Compound & System & Theory & Remark & Result \\
\hline
methylated amorphous SiO2 (a model of SiOCH), with 2.8 Si-CH3 and 1.4 OH per nm² & reaction PhSH → SPh* + H* (by S-H scission, opening one of the surface's Si-O bonds; PhSH = benzenethiol), 1.45 nm² cell & rev-vdW-DF2//r2SCAN+rVV10 & r2SCAN+rVV10 missed its lab check on barriers; one patch of a glass that a learned potential made; the saddle may be that of another motion; the slab may have a lower form & activation barrier (from the adsorbed state) 2.13 eV; transition-state energy (relative to the separated reactants) 1.35 eV \\
F-passivated Si(111) & reaction H2(g) + F* → H* + HF(g) (exchange with a surface group; the two bonds swap partners) at a surface Si atom, surface supercell of 1.15 nm² & r2SCAN+rVV10 & not checked against measurements & activation barrier (from the adsorbed state) 2.15 eV; transition-state energy (relative to the separated reactants) 2.13 eV; reverse barrier (from the adsorbed products) 1.42 eV \\
(100)-oriented Si0.5Ge0.5 with a 2×1 surface whose dimer atoms each carry one H & etch step (*Ge)(*GeH)(*Si)SiF + HF(g) → (*Ge)(*GeH)SiF2 + *SiH (HF breaking the Si-Si back bond), initial d(Si–F) = 1.61 Å, d(Si–Si) = 2.36 Å, d(Si–Ge) = 2.40 and 2.46 Å at the reacting Si, 2.36 Å bond cleaved, 1.22 nm² supercell & rev-vdW-DF2//r2SCAN+rVV10 & r2SCAN+rVV10 missed its lab check on barriers; one random arrangement of the alloy & activation barrier (from the adsorbed state) 1.49 eV; transition-state energy (relative to the separated reactants) 1.14 eV; reverse barrier 1.98 eV \\